- pyrochlore bismuth pyrotitanate: Meep, on r2SCAN with the gap of HSE06 efficiency of one zone of a flat lens at a wavelength of 633 nm 69 %
- orthorhombic MgGe2B12 (space group Imma, No. 74): Meep, on r2SCAN+rVV10 with the gap of HSE06 efficiency of one zone of a flat lens at a wavelength of 633 nm 71 %